Computed values

Ca2NbO4 (space group Pbam); r²SCAN; formation enthalpy: -3.08 eV per atom